DFT results

The (100) surface of beta-TiFeH in Pmma (ending in half a plane of H over TiFe) was studied in r2SCAN, where its surface energy γ equals 2.12 J/m^2. Within r2SCAN, the (001) face of AlLa4Si3 in Pmm2, orthorhombic (terminated by La over Si, Si, La and La) is found to have a workfunction of 2.19 eV. Interstitial O in wollastonite (CaSiO3) in P-1 was studied in r²SCAN with HSE06 band edges, where its number of singly occupied orbitals in the +2 charge state equals 0.00, its number of singly occupied orbitals in the +1 charge state equals 1, its number of singly occupied orbitals in the 0 charge state equals 0.00 and its number of singly occupied orbitals in the -2 charge state equals 0.00. A pair made of a Hf-for-Zr substitution and a F interstitial in monoclinic zirconia in P2_1/c, monoclinic was studied in PBE0 (remark: Hf_Zr–F_i can rearrange into a lower defect; F_i can rearrange into a lower defect), where its binding energy E_b for Hf_Zr^{×} + F_i′ ⇌ (Hf_Zr-F_i)′ (positive means attraction) equals 0.00 eV. A vacant S site in Ba2GeS4 in Pnma, orthorhombic (Wyck. 4c, x/a = 0.19, y/b = 0.25, z/c = 0.41) was studied in r²SCAN+rVV10 with HSE06 band edges (remark: further charges may be stable; The perfect crystal gains by a distortion that a defect or a carrier set off in another calculation, so it is probably unstable at 0 K, and these numbers are for the undistorted form; From another starting structure this defect rearranged the whole cell, so a lower form exists, its energies are upper limits, and its levels may be wrong), where its luminescence band width at 300 K for capture of an electron by the defect with charge +1 equals 0.56 eV. Within r2SCAN, In on Ga's site next to interstitial N in wurtzite GaN in P63mc is found to have a (+/2+) CTL above the VBM of -0.07 eV and a (0/+) CTL above the VBM of 1.43 eV. Within r2SCAN, the (10-11) surface of SrCuP in P63/mmc (ending in half a plane of Sr over Cu) is found to have a surface energy γ of 0.91 J/m^2. A Mn-for-Sn substitution in SnBi12O20 in I23, cubic was studied in r²SCAN with HSE06 band edges (remark: Its formation energy is below zero at every Fermi level, so either the crystal takes up this defect in bulk, or a competing phase that would limit it isn't listed), where its number of singly occupied orbitals in the +3 charge state equals 0.00, its number of singly occupied orbitals in the +2 charge state equals 1, its number of singly occupied orbitals in the +1 charge state equals 2 and its number of singly occupied orbitals in the -2 charge state equals 5. Within r²SCAN with HSE06 band edges, a Mn-for-Mg substitution in magnesium oxide (MgO) is found to have an E_ZPL (electron capture, initial charge +1) of 3.58 eV, a lattice relaxation energy for electron capture by the +1 charge state of 1.59 eV, an average phonon energy ⟨ħω⟩ for electron trapping at a defect of charge +1 of 73 meV, a lower-bound Huang-Rhys factor for capture of an electron by the defect with charge +1 of 21.7, a classical electron capture barrier ΔE_b (initial charge +1) of 0.63 eV and a peak emission energy E_em for electron capture at charge +1 (if radiative) of 1.99 eV. Within HSE06, the (10-1) face of sulfur trioxide (SO3) in P2_1/c, monoclinic (terminated by 2 O over S, from the bulk band edges) is found to have an IP of 10.54 eV. The (10-11) face of YLa3O6 in R-3, rhombohedral (terminated by half a layer of Y over O) was studied in r2SCAN, where its out-of-plane displacement of outer yttrium atoms (positive away from the slab centre) equals 0.03 Å. Within r2SCAN, a random alloy of Pd0.533Cu0.467RhO2 in R-3m, rhombohedral is found to have a V/N of 11.9 Å³/atom.